{"formula": "HfZrO4", "sg": "P21/m", "case": "(010) surface, 5.4 Å film", "xc": "HSE06@PBE", "computed direct band gap [eV]": 4.931}
{"formula": "CsCl-type thallium(I) iodide", "case": "(110) face, 14.9-Å-thick slab", "xc": "SCAN", "computed direct band gap [eV]": 2.324, "experiment": "bulk TlI (Cmcm): band gap 2.79 eV"}
{"formula": "W₃S₅Se", "sg": "Cm", "case": "sheet, 2L", "xc": "DFT (PBE)", "computed direct band gap [eV]": 1.489}
{"formula": "SiGe₂N₄", "sg": "P2₁/m", "case": "(010) face, 4.5-Å-thick slab", "xc": "PBE0@PBE", "computed direct band gap [eV]": 2.494}